DFT results

cubic NaLi2Bi (Fm-3m)
functional: r2SCAN meta-GGA
hole mass (harmonic mean over directions): 0.175 m_e

tetragonal B2AlAs3 (I-4m2)
functional: DFT (PBEsol)
hole mass (harmonic mean over directions): 0.237 m_e
shear modulus (Hill average): 75.12 GPa
Young's modulus (Hill average): 183.2 GPa
elastic constant C11: 222.6 GPa
elastic constant C12: 28.84 GPa

brucite MgH2O2 (P-3m1)
functional: GLLB-SC
hole mass (harmonic mean over directions): 1.767 m_e

rhombohedral Ca2PI (R-3m)
functional: DFT (PBEsol)
hole mass (harmonic mean over directions): 0.639 m_e

tetragonal GeSiC2 (P-4m2), [001] axis strained by +1%, remaining dimensions unchanged
functional: GFN1-xTB (tight binding)
hole mass (harmonic mean over directions): 0.649 m_e
energy relative to the unstrained cell: 1.102 meV/atom
uniaxial stress, positive in tension: 2.982 GPa

CsI (Fm-3m)
functional: r2SCAN meta-GGA
hole mass (harmonic mean over directions): 1.267 m_e

cubic barium fluoride
functional: WC
hole mass (harmonic mean over directions): 3.760 m_e

orthorhombic Rb6Te2Se (Immm)
functional: DFT-LDA
remark: doubtful
hole mass (harmonic mean over directions): 2.022 m_e

tetragonal K2CdCl4 (I4/mmm)
functional: WC
remark: doubtful
hole mass (harmonic mean over directions): 0.741 m_e

rock salt lithium chloride (Fm-3m)
functional: WC
hole mass (harmonic mean over directions): 1.107 m_e

trigonal ZrSiC2 (P3m1), +2.4% [11-20] uniaxial strain
functional: rSCAN
hole mass (harmonic mean over directions): 0.324 m_e

tetragonal LiBGeO4 (I-4)
functional: WC
remark: doubtful
hole mass (harmonic mean over directions): 3.911 m_e

rutile SnO2 (P42/mnm), at 1.5 GPa
functional: vdW-DF-cx
hole mass (harmonic mean over directions): 1.455 m_e

tetragonal KCuTe (P4/nmm)
functional: r2SCAN+D3(BJ)
remark: doubtful
hole mass (harmonic mean over directions): 0.453 m_e

rock salt barium telluride (Fm-3m), ε_biax = -2% in the (110) plane
functional: DFT-LDA
hole mass (harmonic mean over directions): 0.344 m_e
energy relative to the unstrained cell: 6.999 meV/atom
mean in-plane stress, positive in tension: -1.398 GPa

ScAlN2 (R3m), +1.6% uniaxial strain along [1-100]
functional: DFT (PBEsol)
hole mass (harmonic mean over directions): 2.076 m_e
shear modulus (Hill average): 57.23 GPa
Young's modulus (Hill average): 153.6 GPa
energy relative to the unstrained cell: 1.895 meV/atom
uniaxial stress, positive in tension: 3.197 GPa

rock-salt SrO (Fm-3m)
functional: DFT (PBEsol)
hole mass (harmonic mean over directions): 0.805 m_e
shear modulus (Hill average): 59.46 GPa
Young's modulus (Hill average): 147.3 GPa
elastic constant C11: 185.5 GPa
elastic constant C12: 47.95 GPa
expt.: shear modulus 58.7 GPa, Young's modulus 143 GPa (cubic, 293 K, polycrystal average from single-crystal data), C11 160.1 GPa (rock salt, single crystal), C12 43.5 GPa (cubic, single crystal, 300 K)

rhombohedral InAlN2 (R3m), ε_biax = -1.6% in the (0001) plane
functional: DFT (PBE)
hole mass (harmonic mean over directions): 0.353 m_e

BPSe4 (I-4)
functional: DFT (PBE)
hole mass (harmonic mean over directions): 0.423 m_e

K2PdC2 (P-3m1), +0.5% uniaxial strain along [0001]
functional: GLLB-SC
remark: doubtful
hole mass (harmonic mean over directions): 0.779 m_e

aluminum arsenide, +0.5% [001] uniaxial strain
functional: PBE+D3(BJ)
hole mass (harmonic mean over directions): 0.238 m_e
energy relative to the unstrained cell: 0.133 meV/atom
uniaxial stress, positive in tension: 0.375 GPa

ScInN2 (R-3m)
functional: DFT (PBEsol)
hole mass (harmonic mean over directions): 0.400 m_e
shear modulus (Hill average): 110.1 GPa
Young's modulus (Hill average): 278.3 GPa
elastic constant C11: 386.8 GPa
elastic constant C12: 114.5 GPa

rock salt strontium selenide
functional: DFT-LDA
hole mass (harmonic mean over directions): 0.395 m_e

B3 beryllium sulfide
functional: PBE+D4
hole mass (harmonic mean over directions): 0.460 m_e

KH (Fm-3m)
functional: r2SCAN+D3(BJ)
hole mass (harmonic mean over directions): 1.242 m_e

diamond (carbon), biaxially strained by +2% in the (001) plane, cell otherwise fixed
functional: DFT (PBEsol)
hole mass (harmonic mean over directions): 0.334 m_e
mean in-plane stress, positive in tension: 22.33 GPa
expt.: C (diamond, Fd-3m): hole mass 1.1 m_e (single crystal, effective mass from Hall data, natural p-type, Hall measurements)

GaAlN2 (P3m1), +1.2% biaxial strain in the (0001) plane
functional: r2SCAN+D3(BJ)
hole mass (harmonic mean over directions): 0.564 m_e

tetragonal germanium disulfide (I-42d), in the GeSe2 lattice
functional: DFT (PBEsol)
hole mass (harmonic mean over directions): 1.613 m_e

wurtzite ZnO (P63mc), at 8 GPa
functional: DFT (PBEsol)
hole mass (harmonic mean over directions): 0.442 m_e
shear modulus (Hill average): 32.28 GPa
Young's modulus (Hill average): 91.43 GPa
elastic constant C11: 227.0 GPa
elastic constant C12: 166.1 GPa
expt.: ZnO (P63mc) at ambient pressure: C11 209 GPa (bulk), C12 121.1 GPa (single crystal); ZnO (wurtzite, P63mc) at ambient pressure: hole mass 0.59 m_e (single value), shear modulus 45 GPa, Young's modulus 124 GPa

half-Heusler TiNiSn (F-43m)
functional: DFT (PBE)
hole mass (harmonic mean over directions): 0.946 m_e

wurtzite AlN (P63mc)
functional: LDA (VWN)
hole mass (harmonic mean over directions): 0.669 m_e

cubic lead magnesium tungstate, in the Ba2MgWO6 lattice
functional: r2SCAN meta-GGA
remark: doubtful
hole mass (harmonic mean over directions): 0.816 m_e